First-principles data

We ran DFT-HSE06 on Y5O4F7 [C2, no. 5] and found that its calculated band-gap energy is 7.00 eV. We ran r²SCAN+rVV10 shifted to the HSE06 gap on C7H8N2O2 [P-1, no. 2] and found that its refractive index for 589 nm light polarised at an angle of 42° to the a-axis is 1.49, its RI at 589 nm (8° from the c axis) is 1.77 and its index of refraction at 589 nm along a principal axis tilted 27° from b is 2.44.